Computed values

r²SCAN+D3(BJ) predicts that PdTeI2 (P21/m) has an a-axis lattice constant of 7.008 Å, a b-axis length of 4.026 Å, a c-axis length of 9.347 Å, a calculated density of 6.575 g cm⁻³, a nearest-neighbor distance averaged over all atoms of 2.787 Å and a lattice angle β of the conventional cell of 110.9 °.

DD-RSH-CAM predicts that MgZn3Se3Te (P3m1, No. 156) has a computed Eg (direct) of 2.065 eV.

PBEsol predicts that PtPdNi2Si2 (P4mm, No. 99) (+1.6% [001] uniaxial strain) has an intrinsic resistivity at 300 K of 13 uOhm cm.

WC predicts that Pb6Se3TeS2 (C2/m, No. 12) (remark: doubtful: the gap is so narrow that the bands may be crossed or inverted) has a computed band gap of 0.1 eV.

r2SCAN gives YCu4Zn2 (I4/mmm, No. 139) a mean atomic volume of 14 Å3/atom.

MACE-MPA-0 (machine-learned potential) gives YInSe3 (Pnma) a mean atomic volume of 26 Å3/atom.

r²SCAN+rVV10 gives PbSi4O9 (C2, No. 5) (remark: doubtful) a direction-averaged hole mass mh (harmonic mean) of 2.528 m₀.

GFN1-xTB (tight binding) predicts that ordered Sn0.125Ge0.25Si0.625 (Pmm2, No. 25) (biaxially strained by -2.4% in the (100) plane) has an elastic strain energy of 11.52 meV per atom and an average in-plane stress (σxx + σyy)/2 (tensile > 0) of -3.007 GPa.

LDA predicts that BaTiN2 (P4/nmm, No. 129) (remark: doubtful) has an effective mass of electrons of 0.23 m₀.

r²SCAN+D3(BJ) predicts that GaPS2Se2 (C2) has a direction-averaged hole mass mh (harmonic mean) of 0.677 m₀.

PBEsol predicts that La7In (Fm-3m, No. 225) (+4.5% [110] uniaxial strain) has a calculated density of 6.984 g cm⁻³, a nearest-neighbor distance averaged over all atoms of 3.545 Å, a shortest La–neighbor distance in the first coordination shell of 3.545 Å, a longest La bond length in the first coordination shell of 3.710 Å and a mean lateral strain ε_lat of -1.114 %.

HSE06 predicts that Pt3GeSi2 (C222) (remark: doubtful) has a Debye characteristic temperature from elastic data of 169.2 K.

r2SCAN predicts that Si3C (P3m1, No. 156) (pressurized to 20 GPa) (remark: doubtful: the cell's symmetry or starting geometry may have kept it from a lower structure) has a density of states within about 0.2 eV of the Fermi energy of 0.283 states/eV per atom, a mean Fermi velocity ⟨vF⟩ of 9.380 10⁵ m/s, a direction-averaged Drude plasma frequency of 8.406 eV, a ħω_p,ab of 8.912 eV, a Drude plasma frequency for light polarized along c of 7.289 eV and a direction-averaged ρλ of 8.112 10⁻¹⁶ Ω m².

AM05 gives HfTiSi2C4 (P3m1) a computed Eg (direct) of 1.020 eV.

HSE06 gives TlInZnSiTe4 (I222, No. 23) (ε = +1.5% along [100], all other strain components zero) a computed band gap of 0.7 eV.

LDA gives MgCd2SeTe2 (Cm, No. 8) (pressurized to 2 GPa) a computed band gap of 0.9 eV.

PET-OMat-S (machine-learned potential) predicts that ordered Ta0.5Nb0.5P (Pmm2, No. 25) (biaxially strained by -1.5% in the (010) plane) has an elastic strain energy of 6.993 meV per atom and an average in-plane stress (σxx + σyy)/2 (tensile > 0) of -4.697 GPa.

PET-OMat-S (machine-learned potential) gives WZrSi2 (P2_1/m, No. 11) a formation energy per atom of -0.4 eV per atom.

HSE06 predicts that Na2PbCl6 (sodium hexachloroplumbate) (P-3m1, No. 164) has a calculated density of 2.477 g cm⁻³, a nearest-neighbor distance averaged over all atoms of 2.581 Å, an a-axis lattice constant of 7.277 Å and an average of the 12 shortest interatomic distances from the Na site of 3.643 Å.

HSE06 gives Ag2Cu3Al2 (C2/m, No. 12) (-2% [001] uniaxial strain) a density of states within about 0.2 eV of the Fermi energy of 0.238 states/eV per atom, an elastic strain energy of 1.639 meV per atom and a stress along the uniaxial loading direction (positive for tension) of -1.581 GPa.

PBEsol gives Sc4InC2S (P-6m2, No. 187) a mean atomic volume of 17 Å3/atom.

r2SCAN gives ZrSiC2 (P3m1, No. 156) a mean atomic volume of 13 Å3/atom.

HSE12s gives VRuGe (P-6m2, No. 187) a mean atomic volume of 14 Å3/atom.

PBEsol gives Na2HgSiS3Te (Cm, No. 8) a lowest optical phonon frequency at Γ (imaginary shown as negative) of 36.46 cm-1.

PBEsol gives NaCuAl2O4 (R-3m, No. 166) ((2+2) SL) a strong-absorption onset (α = 10 μm⁻¹) of 3.018 eV, an optical reflectivity at a wavelength of 589 nm of 13.75 %, a refractive index at a wavelength of 589 nm of 2.172, an imaginary part of the refractive index at 589 nm of 0.110, a refractive index at a wavelength of 193 nm of 1.951 and an imaginary part of the refractive index at 193 nm of 0.473.

HSE06 gives CdZn2STe2 (C222) a lowest optical phonon frequency at Γ (imaginary shown as negative) of 27.67 cm-1.

PBEsol gives MgIn3O (Pm-3m) (on the lattice of MgY3O) a lowest optical phonon frequency at Γ (imaginary shown as negative) of -102.4 cm-1.

LC-ωPBE predicts that Na2ThAs2 (P-3m1, No. 164) (biaxially strained by +1.2% in the (11-20) plane) has a computed band gap of 5.9 eV.

r²SCAN+rVV10 gives Sn3S2SeTe3 (R3, No. 146) a lowest optical phonon frequency at Γ (imaginary shown as negative) of 55.30 cm-1.

HSE06 predicts that InAl4N2As3 (R3m, No. 160) has a formation energy per atom of -0.4 eV per atom.

WC gives LaPt3 (Pm-3m, No. 221) (remark: doubtful) a mean Fermi velocity ⟨vF⟩ of 4.258 10⁵ m/s.

r²SCAN+D3(BJ)-ATM gives Mg2Zn2CdO5 (Cm, No. 8) an effective mass of electrons of 0.26 m₀.